Formula; Symmetry; Case; Functional; Remark; Result
Y(SeO3)F; P21/m, monoclinic; interstitial hydrogen; r²SCAN with HSE06 band edges; -; "unpaired electrons (charge +1) 0.00; unpaired electrons (charge 0) 1; unpaired electrons (charge -1) 0.00"
Ag2CdGeS4; Pmn21; In on Cd's site; r²SCAN with HSE06 band edges; -; "unpaired electrons (charge +1) 0.00; unpaired electrons (charge 0) 1; unpaired electrons (charge -1) 0.00"
Ba2MgB6O12; R-3, rhombohedral; lithium atom occupying a magnesium lattice site; r²SCAN with HSE06 band edges; further charges may be stable; "unpaired electrons (charge 0) 1; unpaired electrons (charge -1) 0.00"
Sr6ZrO8; Fm-3m; interstitial Zr; r²SCAN with HSE06 band edges; -; "unpaired electrons (charge +4) 0.00; unpaired electrons (charge +3) 1; unpaired electrons (charge +2) 0.00; unpaired electrons (charge 0) 4; unpaired electrons (charge -1) 3; unpaired electrons (charge -2) 2"
Zn4V2O9; P21, monoclinic; zinc self-interstitial; r²SCAN with HSE06 band edges; -; "unpaired electrons (charge +2) 0.00; unpaired electrons (charge +1) 1; unpaired electrons (charge 0) 2"
La2Pd2O5; P42/m, tetragonal; manganese atom occupying a palladium lattice site; r²SCAN with HSE06 band edges; -; "unpaired electrons (charge +1) 4; unpaired electrons (charge 0) 3"
ilmenite-type magnesium metagermanate; R-3, rhombohedral; magnesium-site vacancy; r²SCAN with HSE06 band edges; further charges may be stable; "unpaired electrons (charge +2) 0.00; unpaired electrons (charge -1) 1; unpaired electrons (charge -2) 0.00"
Hg2GeSiAs4; I-4, tetragonal; arsenic-site vacancy; r²SCAN+rVV10 with HSE06 band edges; further charges may be stable; "unpaired electrons (charge 0) 1; unpaired electrons (charge -1) 0.00"
InSe3; P1, triclinic; sulfur atom occupying a selenium lattice site, Wyckoff position 1a (0.56, 0.9, 0.86); r²SCAN+rVV10 with HSE06 band edges; further charges may be stable; "unpaired electrons (charge +1) 1; unpaired electrons (charge 0) 0.00; unpaired electrons (charge -2) 0.00"
La4Bi2O9; P1; Pb on Bi's site, site 1a at 0.62 0.08 0.32; r²SCAN with HSE06 band edges; further charges may be stable; "unpaired electrons (charge 0) 1; unpaired electrons (charge -1) 0.00"
Ba2OSe; Pmn21; Se vacancy; r²SCAN+rVV10 with HSE06 band edges; further charges may be stable; "unpaired electrons (charge +2) 0.00; unpaired electrons (charge +1) 1; unpaired electrons (charge 0) 0.00"
K2GeSe3; P-1, triclinic; potassium-site vacancy, 2i position, fractional coordinates 0.1, 0.2, 0.12; r²SCAN+rVV10 with HSE06 band edges; further charges may be stable; "unpaired electrons (charge 0) 1; unpaired electrons (charge -1) 0.00"
stannite Ag2CdGeSe4; -; nitrogen atom occupying a selenium lattice site; r²SCAN+rVV10 with HSE06 band edges; -; "unpaired electrons (charge 0) 1; unpaired electrons (charge -1) 0.00"
CaWO4; I41/a; W on Ca's site; r²SCAN with HSE06 band edges; -; "unpaired electrons (charge -2) 0.00; unpaired electrons (charge -3) 1"
yttrium oxide fluoride (YOF); Pnma, orthorhombic; magnesium atom occupying an yttrium lattice site; r²SCAN with HSE06 band edges; further charges may be stable; "unpaired electrons (charge 0) 1; unpaired electrons (charge -1) 0.00"
pyrite platinum dinitride; -; platinum-site vacancy; r²SCAN with HSE06 band edges; further charges may be stable; "unpaired electrons (charge +2) 0.00; unpaired electrons (charge +1) 1; unpaired electrons (charge -1) 3; unpaired electrons (charge -2) 2; unpaired electrons (charge -3) 1; unpaired electrons (charge -4) 0.00"